Computed values

cubic FePtNi₆ intermetallic (space group Fm3̄m, no. 225) by DFT (PBE) → lattice constant a 7.210 Å, ρ 10.69 g/cm3, nearest-neighbor distance averaged over all atoms 2.549 Å, minimum first-shell distance around Pt 2.549 Å, maximum distance from Pt to its first-shell neighbors 2.549 Å
HfGeO4 (space group Cmmm) by SevenNet-l3i5 (machine-learned potential) → compression modulus 210 GPa [experiment: HfGeO4 (I41/a): bulk modulus = 242 GPa]